DFT results

[r2SCAN on HSE06 geometries] α-quartz SiO2, H_{i}-S_{O} pair, charge 0, spin 1/2, about C1 symmetry, nucleus: O with 2 Si at 1.60 to 1.61 Å, 2.4 Å from the atom with the most spin (remark: this charge is never the stable one): quadrupole coupling eQVzz/h of ¹⁷O = -5.37 MHz, net spin on the atom (in its Voronoi cell) = 0.023 electrons
[r2SCAN meta-GGA] amorphous In-Ga-Zn-O (In:Ga:Zn = 2:1:3), In atom (with a share of the trapped electrons; neighbours O at 2.06, 2.09, 2.14 and 2.24 Å; nearest metal Zn at 3.13 Å; 2.09 Å from the defect) at an O vacancy (charge 0; the missing O was bonded to 3 In and 1 Zn; nearest metals Zn at 1.9 Å, In at 1.9 Å, In at 2.1 Å, In at 2.3 Å and Ga at 3.3 Å) (remark: not checked against measurements; a learned potential made the glass; with the core hole its sign may differ): initial-state In 1s binding-energy shift (relative to its element's mean in the defect-free film) = 0.48 eV, initial-state In 1s binding-energy shift (relative to the same atom without the defect) = 0.33 eV
[LC-ωPBE-D3(BJ)/SMD//B3LYP-D4] the aqueous cleavage of the Si-N bond of Si(SiH3)3-NHSiH3 (a cluster model of silicon-rich nitride) by HF with H3O⁺, 3 further explicit waters, etchant at 1 mol/L, its parts already together, associative path (remark: this method missed its lab check; the change with temperature is unreliable; ωB97M-V's Si-N barriers are far below those from measured etch rates): log10 of the Eyring rate per bond in s⁻¹ (80 °C, 1 mol/L of preassociated etchant) = 9.5
[r2SCAN+rVV10] clean Mo(110), band of the symmetric C-H stretch of CH3 bonded to C (2 modes per cell) at the reacting site after the step AlMe2(OiPr) → AlMe(OiPr)* + Me*, 1.1 nm² surface cell (remark: the product may have lower forms): mean length of the stretching bonds = 1.094 Å, Cartesian force constant between the bond's two atoms (along the bond) = 29.4 eV/Å²